Calculated properties

According to r2SCAN+rVV10, the (1 1 0) CaAg2TeSe4 surface (space group Imma) (slab thickness = 5.7 Å) has an ionization energy of 5.3 eV.
At the DFT (PBEsol) level, the (11-20) Ga3B2P3Sb2 surface (space group R3m) (slab thickness = 5.6 Å) shows an ionization energy of 4.9 eV.
At the DFT (PBEsol) level, the (010) surface of GaAlS2Se (space group Cm) (7.5 Å film) shows an ionization energy of 6.0 eV.
According to HSE06 hybrid DFT, the (0 0 1) neodymium phosphide surface (space group Fm-3m) (slab thickness = 5.8 Å) has an ionization energy of 3.9 eV.
According to r2SCAN+D3(BJ), the (1 0 0) Cd5OS4 surface (space group I-4m2) (slab thickness = 8.1 Å) (remark: doubtful: the cells may differ in a second way, such as a distortion that only some of them made, so their differences needn't come from the stated change) has an ionization energy of 6.0 eV.
According to HISS, neutral antisite tin on the zinc sublattice in a sheet of SnZnSeTe (periodic cell with 36 atoms) (remark: doubtful) has an ionization energy of 5.9 eV.
At the HSEsol+SOC level, the (1 0 0) ordered Cs0.5Rb0.5BrF surface (space group I4mm) (slab thickness = 8.3 Å) shows an ionization energy of 5.4 eV.
According to HSE06+D3, a sheet of AlOCl (space group Pca21) (1 layer) has an ionization energy of 9.1 eV.
At the SCAN level, the (0 1 0) ordered Bi2S2.5Se0.5 surface (space group C2/m) (slab thickness = 4.0 Å) shows an ionization energy of 5.7 eV.
According to DFT-LDA, the (0 0 1) SrZnF4 surface (space group I4_1/a) (slab thickness = 5.8 Å) has an ionization energy of 8.3 eV.
At the DFT (PBEsol) level, the (0 1 0) lead sulphide surface (space group P2_1/m) (slab thickness = 8.0 Å) shows an ionization energy of 4.8 eV. In experiments on PbS (Fm-3m), the ionisation energy is 5 eV (photoemission threshold).
According to HISS, the (0 1 0) Ag2SiSeTe2 surface (space group Cmc2_1) (slab thickness = 11.1 Å) has an ionization energy of 5.8 eV.
At the r2SCAN+D3(BJ) level, the (0 1 0) yttrium sesquisulfide surface (space group Pnma) (slab thickness = 7.7 Å) shows an ionization energy of 6.0 eV.
According to r2SCAN+rVV10, the (0 1 0) wolframite nickel(II) tungstate surface (slab thickness = 16.9 Å) (remark: not the ground state) has an ionization energy of 8.0 eV.
According to HLE16, the (1 1 1) Sc2CrH6 surface (space group Fm-3m) (slab thickness = 3.7 Å) has an ionization energy of 3.8 eV.
At the HISS level, an isolated sheet of TeAsCl (space group P3m1) (number of layers: 2) (remark: doubtful) shows an ionization energy of 4.1 eV.
At the HSE03 level, the (0 0 1) BaCaSn surface (space group Pnma) (slab thickness = 19.1 Å) shows an ionization energy of 2.5 eV.
According to DFT (PBEsol), the (0 1 0) ordered Ga0.6Al0.4As0.6Sb0.4 surface (space group Cm) (slab thickness = 4.1 Å) has an ionization energy of 5.2 eV.
According to vdW-DF3-opt2, the (0 0 1) titanium diselenide surface (space group Fd-3m) (slab thickness = 5.0 Å) has an ionization energy of 5.7 eV.
According to TM, the (10-10) Fr3OI surface (space group P6_3/mmc) (slab thickness = 14.1 Å) has an ionization energy of 3.2 eV.
According to SCAN+rVV10, a (001)-cut slab of RbTiSe2 (slab thickness of about 8 Å, indexed in the ordered cell, Se atoms nearest the surface replaced with Te) has an ionization energy of 4.6 eV.
According to HSE12s, the (1 0 0) AgCd2AlO4 surface (space group I-42m) (slab thickness = 10.1 Å) (remark: doubtful: this k-mesh is coarse for a metal) has an ionization energy of 7.7 eV.
According to vdW-DF2, the (1 0 0) CdHg2S3 surface (space group I-4m2) (slab thickness = 8.3 Å) has an ionization energy of 6.0 eV.
At the DFT-LDA level, the (11-20) GaBNP surface (space group P3m1) (slab thickness = 7.9 Å) shows an ionization energy of 5.5 eV.
According to HSE06 hybrid DFT, the (0 0 1) MgRuO4 surface (space group P2/c) (slab thickness = 10.1 Å) has an ionization energy of 6.7 eV.
According to DFT (PBEsol), the (0 1 0) AgInSeTe surface (space group Cc) (slab thickness = 13.3 Å) has an ionization energy of 5.3 eV.
At the DFT (PBEsol) level, the (1 0 1) Rb2ZrCl4Br2 surface (space group I4/m) (slab thickness = 11.9 Å) shows an ionization energy of 6.6 eV.
At the N12 level, the (1 1 0) ordered In0.5Al0.5P surface (space group I-42d) (slab thickness = 6.0 Å) shows an ionization energy of 5.4 eV.
At the DFT (PBEsol) level, the (11-20) surface of KInO2 (space group P63/mmc) (5.0 Å film) shows an ionization energy of 4.4 eV.
At the HSE06 hybrid DFT level, the (1 0 0) K2CdGeO4 surface (space group I-4) (slab thickness = 14.7 Å) shows an ionization energy of 6.4 eV.
At the DFT-LDA level, the (0 1 0) MgHf2O5 surface (space group Cmcm) (slab thickness = 10.3 Å) shows an ionization energy of 7.4 eV.
At the r2SCAN meta-GGA level, the (1 0 0) YZnSbO surface (space group P4/nmm) (slab thickness = 8.1 Å) shows an ionization energy of 3.1 eV.